crystal  case  functional  remark  result
amorphous In-Ga-Zn-O (In:Ga:Zn = 3:1:2)  O atom (bonded to 1 In, 1 Ga and 1 Zn; 3.62 Å from the defect) at an O vacancy (charge +2; the missing O was bonded to 2 In and 1 Zn; nearest metals Zn at 2.2 Å, In at 2.3 Å, In at 2.4 Å, Zn at 2.7 Å and In at 3.0 Å)  r2SCAN  such values missed their lab check; a learned potential made the glass; includes a lasting rearrangement of the glass  ¹⁷O quadrupole coupling C_Q (eQV_zz/h) 5.20 MHz; quadrupolar asymmetry 0.27
hydrogen-passivated germanium (001) surface with 2×1 periodicity  reaction SnCl2(g) + H* → SnHCl2* (insertion in a surface bond) at a surface Sn atom next to Ge, slab model with a 2.56 nm² lateral cell  HSE06-D3(BJ)//r2SCAN+rVV10 with a ωB97M-V cluster correction  not checked against measurements  reactant adsorption energy (negative if bound) -0.86 eV; ΔE_rxn from the separated reactants to the product -0.91 eV
amorphous In-Ga-Zn-O (In:Ga:Zn = 5:1:6)  O atom (bonded to 3 In and 1 Zn; 3.95 Å from the defect) at interstitial H (charge -1; as a hydroxyl; nearest metals Zn at 2.3 Å, In at 2.5 Å, Ga at 2.8 Å, In at 3.0 Å and Zn at 3.2 Å)  r2SCAN  not checked against measurements; a learned potential made the glass; it may ionize in a larger cell; metals trap two of the electrons, and in HSE06 such forms are almost never as stable as charge +1; includes a lasting rearrangement of the glass; without the cell's charged background, about 0.2 eV higher per unit of positive charge; with the core hole its sign may differ  ΔEB(O 1s, initial state) with respect to the pristine-film O average 0.36 eV; initial-state O 1s core-level binding energy shift relative to the same atom in the defect-free structure -0.39 eV
decomposition of surface-bound SiBrCl₃ to surface-bound SiBrCl₂ and Cl on Si-terminated ZrSi₂(021) (c < a < b)  -  RPBE//rev-vdW-DF2  not checked against measurements  reaction energy with each species adsorbed separately -1.13 eV